According to ωB97X-D3(BJ), the product complex of the gas-phase abstraction Ta(CH3O)5 + NH2 → Ta(CH3O)4(HCHO) + NH3 (doublet) has a C-H distance (bond that the reaction breaks) of 2.36 Å, a C-H Mayer bond order (bond that the reaction breaks) of 0.10, a N-H distance (bond that the reaction forms) of 1.02 Å and a N-H Mayer bond order (bond that the reaction forms) of 0.93. According to ωB97X-D3(BJ), the transition state of the gas-phase oxidative addition Ir(acac)(cod) + CH4 → IrH(acac)(CH3)(cod) (singlet path; acac: acetylacetonate, cod: 1,5-cyclooctadiene) has a C-H distance (breaking bond) of 1.50 Å, a C-H Mayer bond order (breaking bond) of 0.41, a Ir-C distance (forming bond) of 2.21 Å, a Ir-C Mayer bond order (forming bond) of 0.65, a Ir-H distance (forming bond) of 1.61 Å and a Ir-H Mayer bond order (forming bond) of 0.58. At the ωB97X-D3(BJ) level, the reactant complex of the gas-phase abstraction Rh(EtCp)(cod) + CH3 → Rh(cyclo[C(CH2CH2)CHCHCHCH])(cod) + CH4 (doublet; cod: 1,5-cyclooctadiene) shows a C-H distance (bond that the reaction breaks) of 1.10 Å, a C-H Mayer bond order (bond that the reaction breaks) of 0.96, a C-H distance (bond that the reaction forms) of 4.70 Å and a C-H Mayer bond order (bond that the reaction forms) of 0.00. According to ωB97X-D3(BJ), the gas-phase oxidative addition Rh(acac)(cod) + CH4 → RhH(acac)(CH3)(cod) (acac: acetylacetonate, cod: 1,5-cyclooctadiene) (remark: a species has a lower, rearranged form) has a C-H distance (broken bond, in the product) of 2.38 Å, a C-H Mayer bond order (broken bond, in the product) of 0.04, a Rh-C distance (new bond in the product) of 2.03 Å, a Rh-C Mayer bond order (new bond in the product) of 1.02, a Rh-H distance (new bond in the product) of 1.52 Å and a Rh-H Mayer bond order (new bond in the product) of 0.85. According to ωB97X-D3(BJ), the gas-phase abstraction TS connecting the reactants Si(OCH<sub>3</sub>)<sub>4</sub> + OH to the products Si(OCH<sub>2</sub>)(OCH<sub>3</sub>)<sub>3</sub> + H<sub>2</sub>O (on the S = 1/2 spin surface) has a C-H distance (breaking bond) of 1.20 Å, a C-H Mayer bond order (breaking bond) of 0.75, a O-H distance (forming bond) of 1.37 Å and a O-H Mayer bond order (forming bond) of 0.33. At the ωB97X-D3(BJ) level, the transition state of the gas-phase abstraction Cu(dmap)2 + OH → Cu(CH3N(CH3)CH2C(CH3)O)(dmap) + H2O (singlet path; dmap: 1-dimethylamino-2-propoxide) (remark: spin-contaminated) shows a C-H distance (breaking bond) of 1.16 Å, a C-H Mayer bond order (breaking bond) of 0.75, a O-H distance (forming bond) of 1.72 Å and a O-H Mayer bond order (forming bond) of 0.15. According to ωB97X-D3(BJ), the transition state of the gas-phase oxidative addition Rh(hfac)(CO) + CH4 → RhH(hfac)(CH3)(CO) (singlet path, step 2 of 2; hfac: hexafluoroacetylacetonate) has a C-H distance (bond that the reaction breaks) of 1.66 Å, a C-H Mayer bond order (bond that the reaction breaks) of 0.22, a Rh-C distance (bond that the reaction forms) of 2.08 Å, a Rh-C Mayer bond order (bond that the reaction forms) of 0.88, a Rh-H distance (bond that the reaction forms) of 1.52 Å and a Rh-H Mayer bond order (bond that the reaction forms) of 0.79. At the ωB97X-D3(BJ) level, the transition state of the gas-phase abstraction Ru(PhEt)(chd) + F → Ru(cyclo[CH2CHCHCHCHCH])(PhEt) + HF (doublet path; PhEt: ethylbenzene, chd: 1,3-cyclohexadiene) shows a C-H distance (breaking bond) of 1.22 Å, a C-H Mayer bond order (breaking bond) of 0.66, a F-H distance (forming bond) of 1.42 Å and a F-H Mayer bond order (forming bond) of 0.26. At the ωB97X-D3(BJ) level, the gas-phase abstraction SiH(N(CH3)2)3 + O → SiH(N(CH2)(CH3))(N(CH3)2)2 + OH shows a C-H distance (reacting bond in the first reactant) of 1.10 Å, a C-H Mayer bond order (reacting bond in the first reactant) of 0.95 and a Hirshfeld charge on the C at the reaction site in the first reactant of -0.06 e. According to ωB97X-D3(BJ), the gas-phase abstraction pathway from Ga(C<sub>2</sub>H<sub>5</sub>)<sub>3</sub> + Br to Ga(C<sub>2</sub>H<sub>4</sub>)(C<sub>2</sub>H<sub>5</sub>)<sub>2</sub> + HBr has a C-H distance (reacting bond in the first reactant) of 1.10 Å, a C-H Mayer bond order (reacting bond in the first reactant) of 0.97, a Hirshfeld charge on the Ga in the first reactant of 0.50 e and a Hirshfeld charge on the C at the reaction site in the first reactant of -0.13 e. At the ωB97X-D3(BJ) level, the transition state on the gas-phase abstraction pathway from Ga(CH<sub>3</sub>)<sub>3</sub> + F to Ga(CH<sub>2</sub>)(CH<sub>3</sub>)<sub>2</sub> + HF (on the S = 1/2 spin surface) shows a C-H distance (breaking bond) of 1.45 Å, a C-H Mayer bond order (breaking bond) of 0.43, a F-H distance (forming bond) of 1.13 Å and a F-H Mayer bond order (forming bond) of 0.49. At the ωB97X-D3(BJ) level, the gas-phase abstraction Al(C2H5)3 + H → Al(C2H4)(C2H5)2 + H2 shows a C-H distance (reacting bond in the first reactant) of 1.10 Å, a C-H Mayer bond order (reacting bond in the first reactant) of 0.96, a Hirshfeld charge on the Al in the first reactant of 0.57 e and a Hirshfeld charge on the C at the reaction site in the first reactant of -0.12 e. At the ωB97X-D3(BJ) level, the gas-phase abstraction Rh(EtCp)(chd) + H → Rh(cyclo[CH2CHCHCHCHCH])(EtCp) + H2 (chd: 1,3-cyclohexadiene) shows a C-H distance (reacting bond in the first reactant) of 1.11 Å, a C-H Mayer bond order (reacting bond in the first reactant) of 0.94, a Hirshfeld charge on the Rh in the first reactant of 0.33 e and a Hirshfeld charge on the C at the reaction site in the first reactant of -0.08 e. At the ωB97X-D3(BJ) level, the gas-phase abstraction AlH(CH3)2 + F → AlH(CH2)(CH3) + HF shows a C-H distance (reacting bond in the first reactant) of 1.11 Å, a C-H Mayer bond order (reacting bond in the first reactant) of 0.93, a Hirshfeld charge on the Al in the first reactant of 0.55 e and a Hirshfeld charge on the C at the reaction site in the first reactant of -0.32 e. At the ωB97X-D3(BJ) level, the gas-phase abstraction Pt(CH3)3Cp + O → Pt(CH2)(CH3)2Cp + OH shows a C-H distance (reacting bond in the first reactant) of 1.10 Å, a C-H Mayer bond order (reacting bond in the first reactant) of 0.94, a Hirshfeld charge on the Pt in the first reactant of 0.49 e and a Hirshfeld charge on the C at the reaction site in the first reactant of -0.22 e. According to ωB97X-D3(BJ), the reactant complex of the gas-phase abstraction Ir(Me-amd)(CO)2 + NH2 → Ir(CH3NC(CH2)NCH3)(CO)2 + NH3 (doublet; Me-amd: N,N'-dimethylacetamidinate) has a C-H distance (bond that the reaction breaks) of 1.10 Å, a C-H Mayer bond order (bond that the reaction breaks) of 0.93, a N-H distance (bond that the reaction forms) of 2.79 Å and a N-H Mayer bond order (bond that the reaction forms) of 0.00. At the ωB97X-D3(BJ) level, a gas-phase oxidative-addition intermediate (reactants Ru(CH<sub>2</sub>CHCHCH<sub>2</sub>)(CO)<sub>2</sub> + CH<sub>4</sub>, product RuH(CH<sub>2</sub>CHCHCH<sub>2</sub>)(CH<sub>3</sub>)(CO)<sub>2</sub>) (singlet, with both the reactant and the product bonds) shows a C-H distance (bond that the reaction breaks) of 1.12 Å, a C-H Mayer bond order (bond that the reaction breaks) of 0.87, a Ru-C distance (bond that the reaction forms) of 2.70 Å, a Ru-C Mayer bond order (bond that the reaction forms) of 0.18, a Ru-H distance (bond that the reaction forms) of 2.04 Å and a Ru-H Mayer bond order (bond that the reaction forms) of 0.13. At the ωB97X-D3(BJ) level, the gas-phase addition reaction Ir[MeC(NMe)2](CO) + CH<sub>4</sub> → IrH[MeC(NMe)2](CH<sub>3</sub>)(CO) (Me-amd: N,N'-dimethylacetamidinate) shows a C-H distance (broken bond, in the product) of 2.18 Å, a C-H Mayer bond order (broken bond, in the product) of 0.07, a Ir-C distance (new bond in the product) of 2.08 Å, a Ir-C Mayer bond order (new bond in the product) of 0.97, a Ir-H distance (new bond in the product) of 1.54 Å and a Ir-H Mayer bond order (new bond in the product) of 0.94. At the ωB97X-D3(BJ) level, the product adduct of the vapor-phase abstraction step Nb(CH<sub>3</sub>O)<sub>5</sub> + OH → Nb(CH<sub>3</sub>O)<sub>4</sub>(HCHO) + H<sub>2</sub>O (doublet state) shows a C-H distance (bond that the reaction breaks) of 2.09 Å, a C-H Mayer bond order (bond that the reaction breaks) of 0.14, a O-H distance (bond that the reaction forms) of 0.98 Å and a O-H Mayer bond order (bond that the reaction forms) of 0.90. At the ωB97X-D3(BJ) level, the gas-phase abstraction Ir(CH3NC(CH3)NCH3)(CO)<sub>2</sub> + Cl → Ir(CH<sub>3</sub>NC(CH<sub>2</sub>)NCH<sub>3</sub>)(CO)<sub>2</sub> + HCl (Me-amd: N,N'-dimethylacetamidinate) shows a C-H distance (reacting bond in the first reactant) of 1.10 Å, a C-H Mayer bond order (reacting bond in the first reactant) of 0.94, a Hirshfeld charge on the Ir in the first reactant of 0.06 e and a Hirshfeld charge on the C at the reaction site in the first reactant of -0.10 e.